Simulation summary

formula	case	method	remark	energy cost of removing a neutral oxygen atom with all atomic positions fixed [eV]
fluorinated monoclinic HfO2(001) with 7.6 bridging F per nm²	recoil ejection of O from the surface, O recoil at polar 50° from the outward normal, random open azimuth, O 0.21 Å below the topmost atom with 2 bonds to surface Hf atoms, 1.06 nm² slab cell, 0 K	r2SCAN+rVV10 on r2SCAN geometries	not checked against measurements	9.86